First-principles data

zero-bias junction of w-Al0.67Sc0.33N(0001) with N-terminated HfN(111) on both sides, 8 cation planes thick, ordered alloy with zigzag chains of the rarer cation, rock-salt HfN strained to fit the film, abrupt single-domain model
functional: r²SCAN+rVV10
remark: not checked against measurements; an electrode reconstructed
P_z(film center)/P_z(bulk): 95 %

a shorted capacitor of wurtzite AlN (0001) between SrO-ended SrMoO3(001) electrodes, 8 cation planes thick, cubic perovskite SrMoO3 strained to fit the film, single domain
functional: r²SCAN+rVV10
remark: not checked against measurements; an electrode reconstructed; an interface reacted
P_z(film center)/P_z(bulk): 91 %

ferroelectric Pca2_1 Hf0.5Zr0.5O2(001) film sandwiched between W(110) electrodes under short-circuit conditions, 8 cation planes thick, ordered alloy, at +2% biaxial strain, bcc W strained to fit the film, abrupt single-domain model, polarization counted from cubic fluorite
functional: r²SCAN+rVV10
remark: not checked against measurements
P_z(film center)/P_z(bulk): 114 %

a shorted capacitor of polar (Pca21) ZrO2 (111) between Cu(111) electrodes, 6 cation planes thick, fcc Cu strained to fit the film, abrupt single-domain model, polarization counted from cubic fluorite
functional: r²SCAN+rVV10
remark: not checked against measurements; the electrode is strained by up to 5.3%
P_z(film center)/P_z(bulk): 94 %

ferroelectric Pca2_1 HfO2(001) film sandwiched between Ir(111) electrodes under short-circuit conditions, 8 cation planes thick, fcc Ir strained to fit the film, abrupt single-domain model, polarization counted from cubic fluorite
functional: r²SCAN+rVV10
remark: not checked against measurements; the electrode is strained by up to 6.4%
P_z(film center)/P_z(bulk): 104 %

Al(111)/w-Al0.67Sc0.33N(0001)/Al(111) capacitor in short circuit, 8 cation planes thick, ordered alloy with zigzag chains of the rarer cation, fcc Al strained to fit the film, abrupt single-domain model, with 1/3 N added for each outermost cation at its top interface, polarized toward the top interface
functional: r²SCAN+rVV10
remark: not checked against measurements; an electrode reconstructed
P_z(film center)/P_z(bulk): 100 %

a shorted capacitor of wurtzite AlN (0001) between Re(0001) electrodes, 8 cation planes thick, hcp Re strained to fit the film, abrupt single-domain model
functional: r²SCAN+rVV10
remark: not checked against measurements
P_z(film center)/P_z(bulk): 100 %

ferroelectric Pca2_1 Hf0.5Zr0.5O2(111) film sandwiched between Ru(0001) electrodes under short-circuit conditions, 6 cation planes thick, ordered alloy, hcp Ru strained to fit the film, abrupt single-domain model, polarization counted from cubic fluorite, with 1/2 F added for each outermost cation at its top interface, polarized toward the top interface
functional: r²SCAN+rVV10
remark: not checked against measurements
P_z(film center)/P_z(bulk): 116 %

a shorted capacitor of polar (Pca21) Hf0.5Zr0.5O2 (001) on W(110) and under Mo(110), 8 cation planes thick, ordered alloy, bcc W and bcc Mo strained to fit the film, abrupt single-domain model, polarization counted from cubic fluorite, polarized away from the top interface
functional: r²SCAN+rVV10
remark: not checked against measurements
P_z(film center)/P_z(bulk): 106 %

short-circuited metal-ferroelectric-metal capacitor of P4mm PbTiO3(001) with SrO-terminated SrRuO3(001) as the metal, 17 cation planes thick, ending in TiO2, at -3% biaxial strain, cubic perovskite SrRuO3 strained to fit the film, abrupt single-domain model
functional: r²SCAN+rVV10
remark: not checked against measurements; carriers spilled into the film in r2SCAN+rVV10, so barriers and fields reflect a pinned band edge, not the interface
P_z(film center)/P_z(bulk): 79 %

short-circuited metal-ferroelectric-metal capacitor of P4mm BaTiO3(001) with SrO-terminated SrRuO3(001) as the metal, 17 cation planes thick, ending in TiO2, at -3% biaxial strain, cubic perovskite SrRuO3 strained to fit the film, abrupt single-domain model
functional: r²SCAN+rVV10
remark: not checked against measurements; carriers spilled into the film in r2SCAN+rVV10, so barriers and fields reflect a pinned band edge, not the interface
P_z(film center)/P_z(bulk): 81 %

ferroelectric Pca2_1 Hf0.5Zr0.5O2(001) film sandwiched between Ag(111) electrodes under short-circuit conditions, 8 cation planes thick, ordered alloy, fcc Ag strained to fit the film, abrupt single-domain model, polarization counted from cubic fluorite
functional: r²SCAN+rVV10
remark: not checked against measurements
P_z(film center)/P_z(bulk): 110 %